Computed values

| Compound | Case | Method | Remark | Adsorption energy, negative when adsorption is favourable [eV] |
|---|---|---|---|---|
| H2O adsorbed on the hydroxylated anatase TiO2 (001) surface (4.7 terminal OH nm⁻²) | undissociated, 0.78 molecules/nm² | RPBE-D3//r²SCAN+rVV10 | not checked against measurements; the real surface's reconstruction is left out | -0.61 |